According to PBE0, ordered NaAgBr1.5I0.5 in P4/mmm has an elastic Debye temperature θ_D of 165.7 K.